DFT results

crystal & case & theory & remark & result \\
\hline
H-covered Ge(111) & reaction SnH4(g) + H* → SnH3* + H2(g) (exchange with a surface group; the two bonds swap partners) at a surface Ge atom, 1.25 nm² cell & HSE06-D3(BJ)//r2SCAN+rVV10 with a CCSD(T) cluster correction & not checked against measurements & activation barrier (from the adsorbed state) 2.00 eV; transition-state energy (relative to the separated reactants) 1.75 eV; overall barrier (largest rise from any state to a later one, desorption included) 2.00 eV \\
amorphous SiO$_{2}$ with 4.1 OH/nm² & reaction O-H* + SiH3(NiPr2) → O-SiH3* + HNiPr2 (SiH3(NiPr2) = (diisopropylamino)silane), cell footprint 1.45 nm² & HSE06-D3(BJ)//r2SCAN+rVV10 & r2SCAN+rVV10 missed its lab check on barriers; one patch of a glass that a learned potential made; the reference surface relaxed to a lower form; the slab has a lower form & activation barrier (from the adsorbed state) 0.21 eV; transition-state energy (relative to the separated reactants) -0.92 eV \\
otherwise H-covered 4H-SiC(000-1) with bilayer steps & reaction H2(g) + Cl* → H* + HCl(g) (exchange with a surface group; the two bonds swap partners) at a surface Si atom at a step's edge, a neighbouring Si bears H, 2.62 nm² cell & RPBE//r2SCAN+rVV10 & not checked against measurements & activation barrier (from the adsorbed state) 2.44 eV; transition-state energy (relative to the separated reactants) 2.46 eV; reverse barrier (from the adsorbed products) 1.82 eV \\
Cl-terminated Si$_{0.5}$Ge$_{0.5}$(100)-(2×1) surface with one Cl per dimer atom & etch step Cl2(g) → Cl (held as an anion, near the surface but with no covalent bond to it) + Cl (on the site's own Ge and its neighbour Si), with the surface's Ge-Si (the named bond) parted (the first reaction of Cl2 near the Ge-Si dimer bond of (*Si)2(*SiCl)GeCl), initial bond lengths at one Si site: Si–Cl 2.04 Å, Si–Ge 2.38, 2.39, 2.46 Å, cell area 1.22 nm² & HSE06-D3(BJ)//r2SCAN+rVV10 & r2SCAN+rVV10 missed its lab check on barriers; another bond may react more easily; one random arrangement of the alloy & activation barrier (from the adsorbed state) 0.69 eV; transition-state energy (relative to the separated reactants) 0.48 eV; reverse barrier 0.50 eV; overall barrier (largest rise from any state to a later one) 0.69 eV \\
NH$_{2}$/OH/NH-terminated amorphous Si$_{2}$N$_{2}$O (1.7, 3.4 and 3.4 groups/nm², respectively) & reaction N-H* + GeCl4 → N-GeCl3* + HCl, cell footprint 1.18 nm² & ωB97M-V//r2SCAN+rVV10 & r2SCAN+rVV10 missed its lab check on barriers; includes a surface proton's move; its edge-sharing tetrahedra may be unusually reactive; one patch of a glass that a learned potential made; the slab has a lower form & activation barrier (from the adsorbed state) 0.74 eV \\
bare germanium (001) wafer surface, 2×1 reconstructed & reaction AsH3(g) → AsH2* + H* (dissociative adsorption; AsH2 goes to the Ge atom and H to the Sn atom) at neighbouring atoms of two dimers in one row (bare Ge and bare Sn), cell cross-section 2.56 nm² parallel to the surface & r2SCAN+rVV10 & this method missed its lab check on barriers; the adsorbed state is at another site & activation barrier (from the adsorbed state) 0.64 eV \\
otherwise H-saturated Si(001)-2×1 with in-plane strain ε∥ = −1.5% & reaction Cl* + H* → HCl(g) (recombinative desorption; both atoms leave one Si atom) with both atoms from the first of two neighbouring top atoms that aren't dimerised (SiH-Cl and SiH-H), cell cross-section 2.29 nm² parallel to the surface & ωB97M-V//r2SCAN+rVV10 with a CCSD(T) cluster correction & r2SCAN+rVV10 missed its lab check on barriers & activation barrier 2.93 eV; reverse barrier (from the adsorbed products) 0.61 eV \\
a-AlF$_{3}$ & ligand transfer F* + Hhfac → hfac* + HF, which hands hfac to a top Al atom (originally bonded to 5 F), simulation cell with a 1.39 nm² cross-section parallel to the surface & rev-vdW-DF2//r2SCAN+rVV10 & r2SCAN+rVV10 missed its lab check on barriers; a higher saddle may lie on the way; a lower path may exist; one site of one small amorphous model; the barrier may be largely the molecule's release from another site & activation barrier (from the adsorbed state) 1.65 eV; transition-state energy (relative to the separated reactants) 0.19 eV; reverse barrier (from the adsorbed products) 0.09 eV \\
clean (110)-oriented GaAs surface & reaction Mg(C5H5)2(g) → MgC5H5* + C5H5* (dissociative adsorption; MgC5H5 goes to the Ga atom and C5H5 to the As atom) at two top atoms that surface each other across a trough (bare Ga and bare As), cell cross-section 1.35 nm² parallel to the surface & RPBE//r2SCAN+rVV10 & r2SCAN+rVV10 missed its lab check on barriers; a lower path may exist & activation barrier (from an intermediate) 2.03 eV; transition-state energy (relative to the separated reactants) 2.45 eV; reverse barrier 0.46 eV; overall barrier (largest rise from any state to a later one) 2.45 eV \\
monoclinic HfO$_{2}$($\bar{1}$11) ALD starting surface with 2.3 terminal hydroxyls and 2.3 bridging hydroxyls (OH) per nm² & reaction O-H* + MoF6 → O-MoF5* + HF (first ligand exchange), cell cross-section 1.31 nm² parallel to the surface & ωB97M-V//r2SCAN+rVV10 & r2SCAN+rVV10 missed its lab check on barriers; other bonds change too & activation barrier (from the adsorbed state) 0.96 eV; transition-state energy (relative to the separated reactants) -1.88 eV; reverse barrier (from the adsorbed products) 0.74 eV \\
amorphous Si3N4 with 4.3 NH2 and 4.3 NH per nm², carrying the product of Mo(CO)6 → Mo(CO)5* + CO & reaction Mo(CO)5* + H2 → Mo(CO)5(H2) (which leaves the surface), cell footprint 1.16 nm² & HSE06-D3(BJ)//r2SCAN+rVV10 & not checked against measurements; its edge-sharing tetrahedra may be unusually reactive; one patch of a glass that a learned potential made; the slab has a lower form & activation barrier (from the adsorbed state) 1.02 eV; transition-state energy (relative to the separated reactants) 0.90 eV; reaction energy (from the separated reactants to the adsorbed products) 0.50 eV; reaction energy (from the separated reactants to the separated products) 1.27 eV; desorption energy of the gaseous product 0.78 eV \\
bare TiN(100) surface & reaction MoO2Cl2 → MoO2Cl* + Cl*, cell footprint 1.16 nm² & optB88-vdW//r2SCAN+rVV10 & r2SCAN+rVV10 missed its lab check on barriers & activation barrier (from the adsorbed state) 0.88 eV; transition-state energy (relative to the separated reactants) -3.48 eV \\
fluorinated alpha-Al$_{2}$O$_{3}$(0001), 10.2 F/nm² & ligand transfer F* + Al(CH3)3 → CH3* + AlF(CH3)2, which hands CH3 to a top Al atom (originally bonded to 2 O and 2 F), simulation cell with a 1.37 nm² cross-section parallel to the surface & RPBE//r2SCAN+rVV10 & r2SCAN+rVV10 missed its lab check on barriers; a higher saddle may lie on the way; the saddle may be that of another motion; the starting site has a lower form & activation barrier (from the adsorbed state) 0.11 eV; transition-state energy (relative to the separated reactants) -0.29 eV; reverse barrier (from the adsorbed products) 0.15 eV; overall barrier (largest rise from any state to a later one, desorption included) 0.11 eV \\
Mo(110) bearing 3.6 terrace Br per nm² & etch step *MoBr3 + *Br → MoBr4(g) (the Mo is an adatom, and takes Br from the terrace), simulation cell with a 1.12 nm² cross-section parallel to the surface & RPBE//r2SCAN+rVV10 & not checked against measurements & activation barrier (from an intermediate) 0.31 eV; reverse barrier (from an intermediate) 0.48 eV \\
bare silicon (001) wafer surface, 2×1 reconstructed & reaction SiH4(g) → SiH3* + H* (dissociative adsorption; SiH3 goes to the As atom and H to the Si atom) at the two atoms of one dimer (bare Si and bare As), cell cross-section 2.36 nm² parallel to the surface & rev-vdW-DF2//r2SCAN+rVV10 & r2SCAN+rVV10 missed its lab check on barriers & activation barrier (from the adsorbed state) 0.40 eV; transition-state energy (relative to the separated reactants) 0.29 eV; reverse barrier 1.46 eV; overall barrier (largest rise from any state to a later one) 0.40 eV \\
clean Cu(111) & reaction HfCp2Me2 → Hf(C5H5)Me2* + C5H5* (HfCp2Me2 = bis(cyclopentadienyl)dimethylhafnium), cell footprint 0.88 nm² & r2SCAN+rVV10 & this method missed its lab check on barriers; crowded by its periodic images & activation barrier (from the adsorbed state) 1.16 eV; transition-state energy (relative to the separated reactants) 0.23 eV \\
amorphous GeS2 & reaction Ge-S + H2O → Ge-OH + H-S of one molecule with one Ge-S bond, mean over 3 typical bonds & r2SCAN+rVV10 & barely checked against measurements; a learned potential made the glass; probably about 0.2 eV too low, to judge by coupled cluster on molecules; a higher saddle may lie on the way; at some sites a higher saddle may lie on the way; at some sites it includes the molecule's move from another atom, where it may react more easily & activation barrier (from the molecule's lowest state beside the bond) 0.96 eV \\
InP(100)-(2×2), ending in P dimers with one H each & etch step *PH + HI(g) → I (on 1 P) + *PH-H (HI splitting its H-I bond), simulation cell with a 1.39 nm² cross-section parallel to the surface & r2SCAN+rVV10 & not checked against measurements; a lower path may exist & activation barrier (from the adsorbed state) 0.95 eV; transition-state energy (relative to the separated reactants) 0.60 eV; reverse barrier 0.06 eV \\
amorphous MoO3 with 4.1 OH per nm² (a model of molybdenum's native oxide) & reaction O-H* + HfCpCl3 → O-HfCl3* + CpH (HfCpCl3 = trichloro(cyclopentadienyl)hafnium), 1.46 nm² cell & optB88-vdW//r2SCAN+rVV10 & r2SCAN+rVV10 missed its lab check on barriers; one patch of a glass that a learned potential made & activation barrier (from the adsorbed state) 1.45 eV; transition-state energy (relative to the separated reactants) 0.24 eV \\
amorphous Ta2O5 with 4.7 OH per nm² & reaction O-H* + Ru(dmpd)2 → O-Ru(dmpd)* + Hdmpd (Ru(dmpd)2 = bis(2,4-dimethylpentadienyl)ruthenium), 1.27 nm² cell & ωB97M-V//r2SCAN+rVV10 & r2SCAN+rVV10 missed its lab check on barriers; a higher saddle may lie on the way; one patch of a glass that a learned potential made; the slab has a lower form & activation barrier (from the adsorbed state) 0.73 eV; transition-state energy (relative to the separated reactants) -0.76 eV \\
hydroxylated h-La$_{2}$O$_{3}$(0001) with 10.0 OH/nm² & reaction O-H* + AlCl3 → O-AlCl2* + HCl (first ligand exchange), cell cross-section 1.20 nm² parallel to the surface & HSE06-D3(BJ)//r2SCAN+rVV10 & r2SCAN+rVV10 missed its lab check on barriers; the saddle may be that of another motion & activation barrier (from an intermediate) 1.43 eV; transition-state energy (relative to the separated reactants) -3.08 eV; reverse barrier (from an intermediate) 1.11 eV; overall barrier (largest rise from any state to a later one, desorption included) 1.89 eV \\
bare tetragonal SrTiO3(001), TiO2-ended & etch step CF4(g) → CF2 (on 1 O) + 2 F (each on 1 Ti) (CF4 breaking its C-F bond), 1.21 nm² cell & rev-vdW-DF2//r2SCAN+rVV10 & not checked against measurements & activation barrier (from the adsorbed state) 1.96 eV; transition-state energy (relative to the separated reactants) 1.74 eV; reverse barrier 3.68 eV; overall barrier (largest rise from any state to a later one) 1.96 eV \\
clean W(110) & reaction Hf(NMe2)4 → C8H23HfN4* + H* (by C-H scission; Hf(NMe2)4 = tetrakis(dimethylamido)hafnium), cell footprint 1.13 nm² & r2SCAN+rVV10 & this method missed its lab check on barriers & activation barrier (from the adsorbed state) 0.40 eV; transition-state energy (relative to the separated reactants) -3.62 eV \\
MgSiO$_{3}$ (amorphous) & reaction Si-O + NH3 → Si-NH2 + H-O of one molecule with one Si-O bond, average of 3 typical bonds & PBE0-D3(BJ) on r2SCAN+rVV10 geometries & barely checked against measurements; a learned potential made the glass; probably about 0.2 eV too low, to judge by coupled cluster on molecules; the search is unsure in glasses with a metal; at some sites the attacked bond doesn't fully break; includes the molecule's move from another atom, where it may react more easily & activation barrier (from the molecule's lowest state beside the bond) 2.34 eV \\